Computed values

formula & system & theory & normal kinetic energy of the Cu atom at 14.92 fs [eV] & normal kinetic energy of the Cu atom at 30.73 fs [eV] & normal kinetic energy of the Cu atom at 45.58 fs [eV] & normal kinetic energy of the Cu atom at 66.41 fs [eV] & normal kinetic energy of the Cu atom at 87.26 fs [eV] & normal kinetic energy of the Cu atom at 118.49 fs [eV] \\
\hline
bare Cu(110) & recoil ejection of Cu from the surface, kick along the outward normal to the Cu atom, which has 7 Cu-Cu bonds to the surface and is outermost, 0.72 nm² cell at 0 K, one trajectory after a recoil of 4.723 eV & r²SCAN molecular dynamics & 4.23 & 3.33 & 2.57 & 1.78 & 1.23 & 0.72 \\